First-principles data

| Formula | Space group | Case | Functional | Remark | Valence band maximum below the vacuum level [eV] | experiment |
|---|---|---|---|---|---|---|
| orthorhombic Ge2N2O(110) | Cmc21, #36 | film thickness 19.7 Å | PBE0@PBE | - | 7.90 | - |
| WPBr | - | 2D sheet | r²SCAN | doubtful | 3.25 | - |
| monoclinic NbOBrI | C2, #5 | 2D sheet, 2-layer slab | LDA | - | 5.50 | - |
| trigonal ordered In0.5Ga0.5Sb(11-20) | P3m1, #156 | film thickness 8.9 Å | HSE06 | - | 5.11 | - |
| orthorhombic ordered Sc0.6Al0.4N(001) | Immm, #71 | film thickness 22.8 Å | PBE | - | 3.10 | - |
| HfPt2S6 | - | sheet | r²SCAN | - | 6.49 | - |
| hexagonal TiO2(10-11) | P6222, #180 | film thickness 7.8 Å | LAK | - | 8.30 | TiO2 (phase not stated): ionisation energy 7.3 eV |
| HfTiO4 | - | (100) film, about 12 Å thick (on the ordered crystal's own axes), with Te for the outermost O | PBE | - | 5.09 | - |
| monoclinic ScCu2InO4(010) | C2/m, #12 | film thickness 8.1 Å | PBEsol+U | - | 4.55 | - |
| orthorhombic In3AsSb2(010) | Imm2, #44 | film thickness 20.3 Å | revTPSS | - | 4.59 | - |
| Al3P2As | - | film, in (100) orientation,, thickness ≈ 8 Å, indexed as {110} in the underlying cubic cell | r²SCAN | - | 5.94 | - |
| hexagonal NaAuTe(11-20) | P63/mmc, #194 | film thickness 7.1 Å | PBE | - | 5.03 | - |
| orthorhombic InGaAlAs3(010) | Imm2, #44 | film thickness 6.2 Å | PBEsol | - | 5.01 | - |
| orthorhombic Ga4AlPAs4(100) | Imm2, #44 | film thickness 6.0 Å | r²SCAN | - | 5.42 | - |
| ZnWO4 | P2/c | (001) surface, 10.0 Å film | HSE06@PBE | - | 9.02 | - |
| cubic AlAs(110) | - | film thickness 8.1 Å | PW91 | - | 5.41 | AlAs (F-43m): ionisation energy 6 eV |